We ran r2SCAN on a (10-11) film of In4PdPt2 (thickness ≈ 7 Å, indices referred to the ordered cell, Al substituted for the outermost In) (remark: doubtful) and found that its density of states within about 0.2 eV of the Fermi energy is 0.335 states/eV per atom.
When CuAg2Mg(100) surface (I4/mmm) (10.0 Å thick layer) is calculated with LDA, the density of states within about 0.2 eV of the Fermi energy is 0.359 states/eV per atom.
When the (101) surface of Nb2Pd (I4/mcm) (9.9 Å film) is calculated with AM05, the density of states within about 0.2 eV of the Fermi energy is 1.211 states/eV per atom.
We ran r2SCAN on BiNiIn(110) surface (F-43m) (4.5 Å thick layer) and found that its density of states within about 0.2 eV of the Fermi energy is 0.450 states/eV per atom.
We ran PBEsol on RhIr2 (P-3m1) and found that its density of states within about 0.2 eV of the Fermi energy is 0.992 states/eV per atom and its average vF is 6.283 10⁵ m/s.
We ran GAM on Al3PdZr2(10-10) surface (P63/mmc) (13.9 Å thick layer) and found that its density of states within about 0.2 eV of the Fermi energy is 0.942 states/eV per atom.
When Bi2PdY6(10-10) surface (P-62m) (7.2 Å thick layer) is calculated with PBEsol, the density of states within about 0.2 eV of the Fermi energy is 1.295 states/eV per atom.
We ran PBEsol on the (101) surface of CoGe2 (I4/mcm) (7.5 Å film) and found that its density of states within about 0.2 eV of the Fermi energy is 0.572 states/eV per atom.
When PdCo5(110) surface (P4/mmm) (7.2 Å thick layer) is calculated with MS-B86bl, the density of states within about 0.2 eV of the Fermi energy is 0.870 states/eV per atom, the spin polarisation of the electronic states near the Fermi level is -55.64 % and the maximum local spin moment is 2.020 μB.
We ran PBEsol on InLa3Ge(110) surface (Fmmm) (5.8 Å thick layer) and found that its density of states within about 0.2 eV of the Fermi energy is 1.152 states/eV per atom.
When AuCuO2(10-10) surface (P63/mmc) (5.2 Å thick layer) is calculated with r2SCAN, the density of states within about 0.2 eV of the Fermi energy is 0.388 states/eV per atom and the maximum local spin moment is 0.000 μB.
When Hf4CN3 (P-3m1) is calculated with r2SCAN, the density of states within about 0.2 eV of the Fermi energy is 0.227 states/eV per atom.